DFT results

With MACE-MPA-0 (machine-learned potential), we obtain for cubic SiSn (space group Fm3̄m) ((001) biaxial strain, ε∥ = +1.5%, ε⊥ = 0) a lowest optical phonon frequency at Γ (imaginary shown as negative) of 147.5 cm⁻¹.

With PBE+D3, we obtain for BaAu2Se2 (space group I4/mmm) an E_f of -0.7 eV/atom.